Calculated properties

compound & symmetry & functional & result \\
\hline
Na3 O4 Ru1 & #12 & DFT (r2SCAN) & energy offset ΔE to the next same-spin valence band 0.07 eV \\
Ce1 K1 Se4 Si1 & #4 & r2SCAN+rVV10 & energy offset ΔE to the next same-spin valence band 0.00 eV; splitting between the highest spin-up and highest spin-down valence states 1.01 eV \\
C6H8N2NiO4S & #63 & r2SCAN+rVV10 & energy offset ΔE to the next same-spin valence band 0.00 eV \\
Cs2 O4 Pu1 & #139 & DFT (r2SCAN) & energy offset ΔE to the next same-spin valence band 0.74 eV \\